Computed values

orthorhombic Nb$_{6}$Mo$_{5}$Rh in #71, (001) surface plane, 13.5 Å thin film / r²SCAN / density of states N(E) averaged over approximately E$_{F}$ ± 0.2 eV: 0.752 states/eV per atom
CuAl$_{8}$, (100)-oriented slab, approximately 8 Å thick, {110} in cubic notation, with titanium replacing the outermost aluminum / GGA-PBEsol / density of states N(E) averaged over approximately E$_{F}$ ± 0.2 eV: 0.931 states/eV per atom
Mn2Fe5Co in P-6m2, (11-20) surface, 4.9 Å film / GGA-PBEsol (remark: doubtful: the cells may differ in a second way, such as a distortion that only some of them made, so their differences needn't come from the stated change) / density of states N(E) averaged over approximately E$_{F}$ ± 0.2 eV: 1.276 states/eV per atom / spin polarisation in the vicinity of the Fermi level: -20.23 % / largest local spin magnetic moment μ$_{spin}$: 3.770 μB
trigonal Hf$_{2}$Zr$_{3}$N$_{4}$ in #164, (10$\bar{1}$0) surface plane, 5.6 Å thin film / r²SCAN / density of states N(E) averaged over approximately E$_{F}$ ± 0.2 eV: 0.715 states/eV per atom